{"compound": "Ba₂CaPd₃O₆", "space_group": "Fmmm, #69", "system": "interstitial H", "method": "r²SCAN with HSE06 band edges", "remark": "further charges may be stable", "transition level below conduction band (0/-1) [eV]": 0.74}